1. interstitial O near the SiO₂/Si(110) interface, interface 1, 1.7 Å deep in Si, 2 bonded Si neighbours when charged 0, 2 when charged -2: TASK (remark: one site in one model; a metastable level in HSE06; its rebonding leaves an atom further out short of a bond; its depth differs with its charge; the same calculation in HSE06 missed its lab check) E(-1/-2) − E_V, with E_V of Si 0.81 eV
2. Si₂N₂O on (001) silicon, Si dangling bond (backed by three Si, a centre of the Pb family) with N in place of the Si near the interface, 0.9 Å from interface 1 on the Si side: HISS (remark: one site in one model; a metastable level in HSE06; the defect moves or rebonds away from this site; a nearby site is lower; a lower state of another sort isn't counted; the same calculation in HSE06 missed its lab check) E(+2/+1) − E_V, with E_V of Si 1.16 eV
3. interstitial Si near the interface of Si4O5N2 on Si(001), 1.6 Å into the Si from interface 1, bonded to 1 N + 1 O + 1 Si at charge +2, bonded to 2 Si at charge -1: TASK (remark: one site in one model; one charge is only metastable; the defect moves or rebonds away from this site; the same calculation in HSE06 missed its lab check) E(+1/0) − E_V, with E_V of Si -1.22 eV
4. O-vacancy–F complex near the interface of HfO₂ on SiO₂ on Si(001), a-SiO₂ region, 0.1 Å from interface 1 (top face of Si(001) facing SiO₂): TASK (remark: one site in one model; the same calculation in HSE06 missed its lab check) E(+1/-1) − E_V, with E_V of Si 0.62 eV
5. interstitial H near the interface of ZrO2/SiO2 on Si(001), 1.4 Å into the amorphous ZrO2 from interface 3, the second interface of SiO2 with ZrO2, bonded to 1 O at charge +1, bonded to 2 Zr at charge -1: HISS (remark: one site in one model; one charge is only metastable; the H stays a proton, with its electrons on the stack's own atoms; the same calculation in HSE06 missed its lab check) E(+1/0) − E_V, with E_V of Si 1.51 eV
6. Si vacancy with added H near the interface of HfO₂ on Si(001), top interface HfO₂/Si(001), no. 1, 3.1 Å on the Si side: TASK (remark: one site in one model; the passivant doesn't stay bonded at the defect; includes a wider rearrangement of the stack; its rebonding leaves an atom further out short of a bond; the defect moves or rebonds away from this site; its depth differs with its charge; the same calculation in HSE06 missed its lab check) E(+3/+2) − E_V, with E_V of Si 0.48 eV
7. a Si vacancy near the interface of Si3N4 on Si(001), 5.4 Å into the Si from interface 1, at a site bonded to 4 Si: HISS (remark: one site in one model; one charge is only metastable; the same calculation in HSE06 missed its lab check) E(-1/-2) − E_V, with E_V of Si 1.48 eV